DFT results

* HCOOH(a) → COOH(a) + H(a) on the Mo(110) surface with a preadsorbed chlorine density of 8.9 atoms/nm², 1.12 nm² surface supercell: harmonic transition-state theory on r2SCAN+rVV10//rev-vdW-DF2 (remark: the same calculation in rev-vdW-DF2 missed its lab check on clean surfaces' barriers; the layer rearranges into a higher form than its reference, and a lower one may exist) log10(kf/s⁻¹) at 200 °C 0.5, log10(kf/s⁻¹) at 300 °C 2.2, log10(kf/s⁻¹) at 400 °C 3.4, log10 of the backward rate constant in site⁻¹ s⁻¹ at 300 °C and unit coverages 2.8, log10(sr) at 300 °C, with sr the reactive sticking coefficient without blocking by the layer -10.7
* formation of Ru* and F* from RuF* on the Ru(0001) surface with N preadsorbed at an areal density of 5.9 nm⁻², 1.02 nm² surface supercell: harmonic transition-state theory on RPBE//rev-vdW-DF2 (remark: the layer rearranges into a higher form than its reference, and a lower one may exist) log10(kf/s⁻¹) at 200 °C -0.5, log10(kf/s⁻¹) at 300 °C 1.7, log10(kf/s⁻¹) at 400 °C 3.3, log10 of the backward rate constant in site⁻¹ s⁻¹ at 300 °C and unit coverages 10.0
* RhH(PF3)2* → RhH(PF3)* + PF3* on Rh(111): harmonic transition-state theory on RPBE//rev-vdW-DF2 (remark: a bond is so stretched that an adsorbate may be little more than its pieces; a ligand is bound by another atom than usual) log10(kf/s⁻¹) at 200 °C 12.5, log10(kf/s⁻¹) at 300 °C 12.5, log10(kf/s⁻¹) at 400 °C 12.6
* reaction Ir(EtCp)(cod)* → Ir(cod)* + (EtCp)* on Ir(111) precovered with 1.2 (EtCp) per nm², 1.61 nm² cell, cod: 1,5-cyclooctadiene: harmonic transition-state theory on r2SCAN+rVV10//rev-vdW-DF2 (remark: the same calculation in rev-vdW-DF2 missed its lab check on clean surfaces' barriers; the barrier may be too high, as the path starts above the reactants' lowest state; the saddle is mainly another motion than the bond's breaking; may be too fast, as any rise to the separated fragments isn't counted) log10(kf/s⁻¹) at 200 °C -0.6, log10(kf/s⁻¹) at 300 °C 1.7, log10(kf/s⁻¹) at 400 °C 3.3
* SiCl2F2(a) → SiCl2F(a) + F(a) on NiSi(111)-Ni/Si: harmonic transition-state theory on rev-vdW-DF2 (remark: this method missed its lab check on barriers; the saddle is mainly another motion than the bond's breaking) log10(kf/s⁻¹) at 200 °C 4.4, log10(kf/s⁻¹) at 300 °C 5.7, log10(kf/s⁻¹) at 400 °C 6.7, log10 of the backward rate constant in site⁻¹ s⁻¹ at 300 °C and unit coverages -4.3, log10 of the probability of reaction per surface impingement from the gas at 300 °C -7.7
* decomposition of adsorbed COH to adsorbed OH and adsorbed atomic carbon over the Si-terminated (011) surface of MnP-structured RhSi (lattice constants b < a < c): harmonic transition-state theory on rev-vdW-DF2 (remark: this method missed its lab check on barriers) log10(kf/s⁻¹) at 200 °C 3.3, log10(kf/s⁻¹) at 300 °C 4.9, log10(kf/s⁻¹) at 400 °C 6.1, log10 of the backward rate constant in site⁻¹ s⁻¹ at 300 °C and unit coverages -3.6
* formation of C* and CCCCC* from open-chain C6* on the Al-terminated Al3Ta(110) slab, chain-C6: a chain of bare carbon atoms: harmonic transition-state theory on RPBE//rev-vdW-DF2 log10(kf/s⁻¹) at 200 °C -3.4, log10(kf/s⁻¹) at 300 °C -0.7, log10(kf/s⁻¹) at 400 °C 1.3, log10 of the backward rate constant in site⁻¹ s⁻¹ at 300 °C and unit coverages 7.5